[LDA] In2Ga5Sb7 (R3m) (remark: doubtful: it includes the strain energy of another functional's geometry): enthalpy of formation = -0.09 eV atom⁻¹
[r²SCAN] orthorhombic Ge1 Sn1 (No. 51), 6 GPa: cell parameter a = 4.172 Å, b-axis lattice constant = 4.213 Å, length of lattice vector c = 5.994 Å, ρ_calc = 6.030 g/cm3, mean nearest-neighbour distance = 2.518 Å, shortest Sn–neighbor distance in the first coordination shell = 2.576 Å
[PBEsol] ZnAu2SiS4 (Pmn21) (remark: without LO-TO splitting): top zone-centre optical mode = 514 1/cm
[r²SCAN] TiFe2Si (Fm-3m): enthalpy of formation = -0.53 eV atom⁻¹
[LDA] cubic Rh1 S1 Sc1 (No. 216): enthalpy of formation = -1.17 eV atom⁻¹
[HISS] Nb2PtAl3 (Cmmm), +2% biaxial strain in the (001) plane: volume = 16.0 Å^3/atom
[MACE-MPA-0 (machine-learned potential)] K3ScCl6 (R-3), +2.4% uniaxial strain along [0001]: minimum optical phonon frequency ω_min at the Γ point (imaginary modes negative) = 44.09 1/cm
[SevenNet-0 (machine-learned potential)] WMoRuPt (Ama2) (remark: without LO-TO splitting): top zone-centre optical mode = 275 1/cm